DFT results

Formula & Space group & System & Method & Result \\
\hline
KCa3Nb4O12 & Im-3 & - & DFT-r2SCAN & least plasma energy over polarisations 4.18 eV; ratio of the second-greatest to the greatest of the three principal plasma energies 1; share of sunlight that a flat surface absorbs 45 %; transmittance of daylight through a film 10 nm thick 98 %; plasmonic quality −ε1/ε2 at 633 nm 0.32; reflectance at 633 nm 33 % \\
Ge4W3N9 & P-6m2, No. 187 & - & DFT-r2SCAN & least plasma energy over polarisations 0.01 eV; ratio of the second-greatest to the greatest of the three principal plasma energies 1; share of sunlight that a flat surface absorbs 72 %; transmittance of daylight through a film 200 nm thick 4 %; plasmonic quality −ε1/ε2 at 555 nm 0.00; reflectance at 555 nm 28 % \\
Rb12BaSn5I12 & P3m1, No. 156 & wavelength: 555, thickness: 200 & DFT-r2SCAN & least plasma energy over polarisations 0.00 eV; ratio of the second-greatest to the greatest of the three principal plasma energies 1; width of the clear window above the lowest plasmon 0.00 eV; reflectance at 555 nm 22 %; plasmonic quality −ε1/ε2 at 555 nm 0.00; lightness L* 54 \\
CuZnSe2 & R3m & - & DFT-r2SCAN & least plasma energy over polarisations 1.54 eV; ratio of the second-greatest to the greatest of the three principal plasma energies 1; share of sunlight that a flat surface absorbs 58 %; transmittance of daylight through a film 10 nm thick 91 %; plasmonic quality −ε1/ε2 at 633 nm 0.42; reflectance at 633 nm 27 % \\
PbLuMn2Te8 & P4mm, No. 99 & wavelength: 633, thickness: 10 & DFT-PBEsol & least plasma energy over polarisations 0.38 eV; ratio of the second-greatest to the greatest of the three principal plasma energies 1; reflectance at 633 nm 35 %; plasmonic quality −ε1/ε2 at 633 nm 0.00; lightness L* 67; redness a* 0.00 \\
ScTiN2 & Fd-3m & - & DFT-r2SCAN & least plasma energy over polarisations 5.04 eV; ratio of the second-greatest to the greatest of the three principal plasma energies 1; share of sunlight that a flat surface absorbs 44 %; transmittance of daylight through a film 200 nm thick 1 %; plasmonic quality −ε1/ε2 at 555 nm 0.00; reflectance at 555 nm 21 % \\
Mg7TiNbO6N3 & P3m1, No. 156 & - & DFT-r2SCAN & least plasma energy over polarisations 0.01 eV; ratio of the second-greatest to the greatest of the three principal plasma energies 1; share of sunlight that a flat surface absorbs 67 %; transmittance of daylight through a film 200 nm thick 1 %; plasmonic quality −ε1/ε2 at 555 nm 0.00; reflectance at 555 nm 19 % \\
Li2Ca3Sc4O8 & P-3m1, No. 164 & - & DFT-r2SCAN & least plasma energy over polarisations 0.20 eV; ratio of the second-greatest to the greatest of the three principal plasma energies 1; share of sunlight that a flat surface absorbs 38 %; transmittance of daylight through a film 200 nm thick 0.00 %; plasmonic quality −ε1/ε2 at 555 nm 1.84; reflectance at 555 nm 76 % \\
CaAlZr6N8 & P3m1, No. 156 & - & DFT-r2SCAN & least plasma energy over polarisations 0.28 eV; ratio of the second-greatest to the greatest of the three principal plasma energies 1; share of sunlight that a flat surface absorbs 23 %; transmittance of daylight through a film 10 nm thick 86 %; plasmonic quality −ε1/ε2 at 800 nm 14.66; reflectance at 800 nm 97 % \\
K20NaGe5O4 & F-43m, No. 216 & - & DFT-r2SCAN & least plasma energy over polarisations 1.64 eV; ratio of the second-greatest to the greatest of the three principal plasma energies 1; share of sunlight that a flat surface absorbs 59 %; transmittance of daylight through a film 10 nm thick 78 %; plasmonic quality −ε1/ε2 at 633 nm 0.41; reflectance at 633 nm 34 % \\
SrCaV2O6 & Pmn21, No. 31 & wavelength: 633, thickness: 10 & DFT-r2SCAN & least plasma energy over polarisations 2.64 eV; ratio of the second-greatest to the greatest of the three principal plasma energies 1; width of the clear window above the lowest plasmon 1.40 eV; reflectance at 633 nm 10 %; plasmonic quality −ε1/ε2 at 633 nm 0.00; lightness L* 45 \\
Ac4AsS3 & R-3m, No. 166 & - & DFT-r2SCAN & least plasma energy over polarisations 4.41 eV; ratio of the second-greatest to the greatest of the three principal plasma energies 1; share of sunlight that a flat surface absorbs 44 %; transmittance of daylight through a film 200 nm thick 7 %; plasmonic quality −ε1/ε2 at 555 nm 0.00; reflectance at 555 nm 7 % \\